Calculated properties

hydroxylated m-HfO₂(1̄11) with 2.3 terminal and 2.3 bridging OH groups per nm², reaction O-H* + HfCp2Me2 → O-Hf(C5H5)2Me* + CH4 (first ligand exchange), 1.31 nm² surface cell by ωB97M-V//r2SCAN+rVV10 (remark: r2SCAN+rVV10 missed its lab check on barriers) → surface reaction barrier from the adsorbed reactant, E_act 0.53 eV, TS energy vs. separated reactants -0.77 eV, activation energy of the reverse reaction starting from the adsorbed products 2.23 eV, maximum uphill energy along the full pathway through desorption, from any state to any later one 0.53 eV
GaAs (space group F-43m), slip by 1/2[1-10] on (111), in the shuffle set, under 2% compressive biaxial strain in the plane by r2SCAN → slip vector magnitude 3.928 Å
amorphous In-Ga-Zn oxide (In:Ga:Zn = 1:1:4), Zn atom (neighbours O at 1.94, 1.97 and 2.03 Å; H at 1.67 Å; nearest metal Zn at 2.78 Å; 1.67 Å from the defect) at an O vacancy holding two H (charge +2; as one H on metal and a hydroxyl; the missing O was bonded to 4 Zn; nearest metals Zn at 2.0 Å, Zn at 2.3 Å, Zn at 2.3 Å, Zn at 2.3 Å and Zn at 3.5 Å) by r2SCAN ΔSCF (remark: not checked against measurements; a learned potential made the glass; without the cell's charged background, about 0.2 eV higher per unit of positive charge) → Zn 2p core-level shift (CLS) from the mean Zn binding energy in the pristine film 0.28 eV
bare W(110), ordered monolayer of the thiol C11H24OS (R-SH → RS* + ½ H2, R = 11-hydroxyundecyl), 4.04 molecules per nm², 2 per cell by rev-vdW-DF2 (remark: this kind of calculation missed its lab check) → monolayer thickness (top atom of the uncoated surface to top atom of the molecules, excluding H) 12.5 Å
gas-phase dissociative electron attachment e⁻ + Mo(NtBu)2Cl2 → Mo(NtBu)2Cl⁻ + Cl by ωB97M-V//ωB97X-D3(BJ) (remark: not checked against measurements; far from the other functionals) → thermochemical threshold Eth(0 K) 2.36 eV
the aqueous half-reaction [SnF4(H2O)2] + 2 e⁻ ⇌ [SnF4]²⁻ + 2 H2O by LC-ωPBE-D3(BJ)/SMD//B3LYP-D4 with no outer waters and a literature proton hydration energy (remark: the same calculation in ωB97M-V/SMD missed its lab check; the method's mean absolute error on like measurements is 0.44 V) → E°_red (vs. SHE) -0.32 V
initially bare Si0.5Ge0.5(100), with buckled dimers (p(2×2)), after adsorbing 1.6 F per nm², reaction 1/2 F2(g) → F(surface), 1.23 nm² surface cell by RPA@PBEsol//r2SCAN+rVV10 (remark: r2SCAN+rVV10 missed its lab check on metals; one random arrangement of the alloy) → mean energy change of the reaction on going from zero to this coverage -4.42 eV
bare C54-TiSi2(001), reaction EtOH → C2H5O* + H* (by C-H scission, with further changes of bonds; EtOH = ethanol), 1.57 nm² cell, gas at 10 Pa by transition-state theory on optB88-vdW//r2SCAN+rVV10 (remark: r2SCAN+rVV10 missed its lab check on sticking probabilities; the slab has a lower form; with estimated vibrations) → common logarithm of the forward reaction rate coefficient (per second, from the adsorbed state) at 250 °C 1.5
SiBr₃Cl* → SiBr₂Cl* + Br* on Si-terminated TiSi(210) (b < c < a) by harmonic transition-state theory on rev-vdW-DF2 (remark: this method missed its lab check on barriers; the saddle is mainly another motion than the bond's breaking) → log10(kf/s⁻¹) at 200 °C 10.3, log10(kf/s⁻¹) at 300 °C 10.7, log10(kf/s⁻¹) at 400 °C 11.0, log10 kb (s⁻¹ per site, unit coverages) at 300 °C -7.2, log10 γ at 300 °C, γ = reaction probability per gas-surface collision -0.3
amorphous Si₃N₄, surface groups: 4.3 NH₂/nm² + 4.3 NH/nm², trimethylamine adsorbed, cell footprint 1.16 nm², gas pressure set to 10 Pa by transition-state theory on HSE06-D3(BJ)//r2SCAN+rVV10 (remark: not checked against measurements; one patch of a glass that a learned potential made; the slab has a lower form) → log10 of the fractional coverage of physisorbed or chemisorbed intact molecules in equilibrium with the gas at 250 °C, not counting reactions -6.5
C₂H₅ + O → CH₃CH + OH reaction with all species adsorbed on Cu(111) by r2SCAN+rVV10//rev-vdW-DF2 (remark: the same calculation in rev-vdW-DF2 missed its lab check) → activation barrier with respect to the separately adsorbed reactants 1.14 eV
amorphous InGaZnO₄ quenched at 270 K/ps, Zn atom (neighbours O at 1.85, 1.85 and 2.13 Å; nearest metal In at 3.23 Å; 1.99 Å from the defect) at an O vacancy (charge +2; the missing O was bonded to 2 In and 1 Zn; nearest metals Zn at 2.0 Å, In at 2.0 Å, In at 2.6 Å, Ga at 3.1 Å and Ga at 3.2 Å) by LAK on r2SCAN geometries (remark: such values missed their lab check; a learned potential made the glass; the sign means little, as η is near 1) → ⁶⁷Zn quadrupole coupling C_Q (eQV_zz/h) -49.3 MHz, EFG asymmetry parameter η 0.97
bare W(110) versus amorphous Si3N4 with 4.3 NH2 and 4.3 NH per nm², initial uptake of HfCl4 after the inhibitor butyltrihydroxysilane (100 Pa; a full layer wherever it stays), precursor at 10 Pa by transition-state theory on r2SCAN+rVV10 (no better than guessing on published processes) (remark: this method missed its lab check on sticking probabilities; first steps on ideal surfaces, not a film's selectivity; one patch of a glass that a learned potential made; the limits are for a further step that takes 1 s or no time; the slab has a lower form; this approach missed its lab check on selectivity; uptake on Si3N4 is rough; uptake on W(110) is rough) → lower bound on log10 of the ratio of uptake rates, W(110) to Si₃N₄, at 150 °C -41.4, lower bound on log10 of the ratio of uptake rates, W(110) to Si₃N₄, at 250 °C -33.7, lower bound on log10 of the ratio of uptake rates, W(110) to Si₃N₄, at 350 °C -28.4, upper limit of log10(R_W(110)/R_Si₃N₄) for uptake at 150 °C -23.6, upper limit of log10(R_W(110)/R_Si₃N₄) for uptake at 250 °C -19.3, upper limit of log10(R_W(110)/R_Si₃N₄) for uptake at 350 °C -16.4
gas-phase reaction TiCl3(NH2) → TiCl3 + NH2 by a collision-limit estimate on PBE0-D3(BJ) (remark: not checked against measurements) → upper bound on log10(k∞/s⁻¹) at 200 °C -17.8, upper bound on log10(k∞/s⁻¹) at 300 °C -11.7, upper bound on log10(k∞/s⁻¹) at 400 °C -7.5
amorphous SiO₂ film surface with an areal OH density of 4.1/nm², reaction O-H* + Ru(tmm)(CO)3 → O-Ru(CO)3(tmm·H)* (Ru(tmm)(CO)3 = tricarbonyl(trimethylenemethane)ruthenium) at a full inhibitor layer of (3-aminopropyl)triethoxysilane (bound by APTES + H* → SiC7H18NO2* + C2H6O; 1.4 per nm²), less one molecule per cell,, cell footprint 1.45 nm², gas pressure set to 10 Pa by transition-state theory on rev-vdW-DF2//r2SCAN+rVV10 (remark: not checked against measurements; from a constrained structure, not a true saddle; one patch of a glass that a learned potential made; the slab has a lower form; with estimated vibrations) → Ea(from adsorbed state, 250 °C) in the Arrhenius rate law 1.28 eV, common logarithm of the forward reaction rate coefficient (per second, from the adsorbed state) at 250 °C -0.4, decadic logarithm of the reverse reaction rate constant, k in s⁻¹, at 250 °C 0.8, log10 of the forward rate per site in s⁻¹ at 250 °C, ignoring the reverse reaction -8.1
gas-phase dissociative electron attachment e⁻ + Ir(thd) → Ir⁻ + thd, thd: 2,2,6,6-tetramethyl-3,5-heptanedionato by B2GP-PLYP-D3(BJ)//ωB97X-D3(BJ) (remark: not checked against measurements) → thermochemical threshold Eth(0 K) 2.00 eV
Ni2Al3 (space group P-3m1) by r2SCAN → bulk modulus from uniform scaling of the cell at fixed fractional coordinates 145 GPa
amorphous In-Ga-Zn oxide (In:Ga:Zn = 3:1:2), In atom (neighbours O at 2.05, 2.13 and 2.18 Å; nearest metal Zn at 2.91 Å; 1.82 Å from the defect) with the most spin in its sphere at an O vacancy (charge +1; the missing O was bonded to 1 In, 2 Ga and 1 Zn; nearest metals In at 1.8 Å, Ga at 2.1 Å, Zn at 2.1 Å, Ga at 2.2 Å and In at 3.8 Å) by HSE06 on r2SCAN geometries (remark: a learned potential made the glass; it may ionize in a larger cell; this form is never the stable one in HSE06) → atomic s spin population ρs in the PAW sphere 0.206 electrons, l = 1 projected spin population in the atom's PAW augmentation sphere 0.090 electrons, d contribution to the atomic spin moment inside the PAW sphere -0.003 electrons
CoAl (cobalt monoaluminide) (space group Pm3̄m), substrate-free layer, 2.96 nm thick, parallel to the (100) plane, 21 atomic layers, Al-terminated on both sides, T = 300 K, transport along [010] by RPBE on rescaled PBEsol geometries (remark: not checked against measurements) → Sharvin conductance per unit width 18.9 G₀/nm, ballistic conductance normalised to cross-sectional area 0.486 ×10¹⁵ S/m², specific ballistic conductance (G/A) divided by its bulk value 1.04, fraction of bulk conductivity at the same constant scattering time 1.04, relative contribution of the majority spin channel to the total ballistic conductance 64 %
pristine AlN (101̄0) facet, surface Al atom (bonded to 3 N, and to C of the adsorbate; 0.1 Å below the adsorbate-free surface's top heavy atom) beside the adsorbed product of the step SiMe3(NMe2) → SiMe3* + NMe2*, adsorbate coverage of 1.08 per nm² by r2SCAN+rVV10 (remark: the product may have lower forms) → Al-N bond length (min) 1.76 Å, maximum Al–N bond length 1.86 Å, interatomic distance of the Al-C bond (substrate to adsorbate) 2.26 Å
wurtzite-type ZnO with cadmium substituted on 8.33% of the cation sites, zero pressure, one Zn₄₄Cd₄O₄₈ SQS by HSE06 (remark: not checked against measurements) → open-circuit LA velocity along c, vL^D 6.23 km s⁻¹
amorphous multicomponent oxide with In, Ga and Zn cations in a mole ratio of 5:1:3, In atom (bonded to 5 O; to 6 O without the defect; 2.70 Å from the defect) at interstitial H (charge -1; as a hydroxyl; nearest metals In at 2.5 Å, In at 2.6 Å, In at 2.6 Å, In at 2.7 Å and Zn at 3.4 Å) by r2SCAN (remark: not checked against measurements; a learned potential made the glass; it may ionize in a larger cell; metals trap two of the electrons, and in HSE06 such forms are almost never as stable as charge +1; includes a lasting rearrangement of the glass; without the cell's charged background, about 0.2 eV higher per unit of positive charge; with the core hole its sign may differ) → In 1s XPS binding energy shift (initial-state approximation) referenced to the mean of all In sites in the defect-free film 0.20 eV, initial-state In 1s core-level shift (CLS) from the same atom's binding energy in the pristine structure 0.36 eV
CoSi₂ (cobalt disilicide) (space group Fm3̄m), Ag solute, rich conditions defined by equilibrium with the elemental solids or by vacancy formation energies falling to zero, other intermetallic or compound phases disregarded by PBEsol on r2SCAN geometries (remark: the same calculation in r2SCAN missed its lab check; this route is in doubt) → activation energy for Co-vacancy-mediated diffusion at equilibrium under Co-rich conditions, referenced to the most stable site 5.57 eV, Q (V_Si mechanism, equilibrium, Co-rich, from the most stable site) 2.28 eV, Q (V_Co mechanism, equilibrium, Si-rich, from the most stable site) 2.78 eV, activation energy for Si-vacancy-mediated diffusion at equilibrium under Si-rich conditions, referenced to the most stable site 4.70 eV
the reaction Mo(CO)6(g) + 2 O3(g) → Mo(s) + 6 CO2(g) by rev-vdW-DF2 (remark: this method missed its lab check, putting depositions too far uphill) → E_elec(products) − E_elec(reactants) -16.71 eV, Gibbs free energy change at 200 °C for gaseous reactants and products each at 1 bar -18.09 eV, Gibbs free energy change at 300 °C for gaseous reactants and products each at 1 bar -18.40 eV, Gibbs free energy change at 400 °C for gaseous reactants and products each at 1 bar -18.71 eV
the gas-phase dissociation Si(SH)3 → Si(SH)2 + SH by r2SCAN-D4//ωB97X-D3(BJ) (remark: not checked against measurements) → dissociation energy at 0 K 2.13 eV
thallium interstitial in amorphous SiO₂, q = +1, cell-to-cell mean by DD-PBE0 on r2SCAN geometries (remark: the same calculation in r2SCAN missed its lab check; a learned potential made the glass) → Em (10 Å, from lowest-energy site) 0.89 eV
a rearranged form of hydroxylated hexagonal La2O3(0001), with OH, after replacing 7.5 OH per nm² by Br, 1.20 nm² cell by r2SCAN+rVV10 (remark: a rebuilt layer, which a real surface needn't reach) → vacuum potential energy step change from the unmodified surface, relative to the deep-slab potential 1.62 eV
single substitutional C impurity in the surface plane of Ru(101̄1), C shifts off the site during geometry optimization by rev-vdW-DF2 → height of C relative to the top atomic plane of the clean surface 0.20 Å, off-center displacement of C 1.88 Å, closest carbon–ruthenium contact distance 1.94 Å, C Bader charge -0.65 e, largest host-lattice atomic displacement u_max 0.08 Å
thermal ALD of Al3Ti on Al-terminated Al3Ti(110) from TiBr4, then AlH3(N(CH3)3), doses: 10 Pa for 2 s then 100 Pa for 10 s, with 5 s purges by a mean-field microkinetic model on optB88-vdW//rev-vdW-DF2 (worse than guessing on published processes) (remark: this model missed its lab check; some by-products' volatility is assumed; saturation is unsure, as dense layers rebuild the surface; the cycles deposit an excess of the co-reactant's metal; the co-reactant alone keeps depositing its own metal) → net Al atom uptake per ALD cycle at 100 °C 320000 atoms/nm², net Ti atom uptake per ALD cycle at 100 °C 0.00 atoms/nm²
Cu_6 on ML 1T-HfS₂, most stable cluster geometry obtained, surface reaction not included by r2SCAN+rVV10 (remark: this method missed its lab check) → Eb = [n E_adatom/slab − E_cluster/slab − (n − 1) E_slab]/n -0.14 eV, energy required to detach a single atom from the cluster onto the bare surface as an isolated adatom 0.19 eV, excess energy per atom relative to the bulk metal 1.36 eV, cluster binding energy per atom with respect to atoms in vacuum (> 0 if bound) 2.78 eV, binding energy relative to separate adsorbed clusters of 4 and 2 atoms (positive if bound) 0.65 eV, binding energy relative to separate adsorbed clusters of 3 and 3 atoms (positive if bound) 1.06 eV
amorphous multicomponent oxide with In, Ga and Zn cations in a mole ratio of 3:1:1, In atom (with a share of the trapped electrons; neighbours O at 2.17, 2.19, 2.22 and 2.28 Å; nearest metal In at 2.80 Å; 1.95 Å from the defect) at an O vacancy (charge 0; the missing O was bonded to 3 In; nearest metals In at 1.7 Å, In at 2.0 Å, In at 2.6 Å, Zn at 3.3 Å and In at 3.6 Å) by r2SCAN (remark: a learned potential made the glass) → s-electron gain inside the atomic sphere vs. the same atom with no defect 0.11
free-standing (011) slab of polar orthorhombic (Pca21) ZrO₂ with 8 cation layers, polar axis ∥ c, biaxial strain ε = -3%, uncapped, P+ and P− faces as in the as-cut film by LDA on r2SCAN+rVV10 geometries (remark: not checked against measurements; the film left that phase as it relaxed, and what it became depends on the search) → (E_slab − N·E_bulk)/(2A), with E_bulk at the same strain as the slab 1.339 J m-2, energy above the unstrained bulk P21/c phase 436.5 meV per cation, E_vac at the face with positive polarisation charge referenced to E_vac at the face with negative polarisation charge 0.01 eV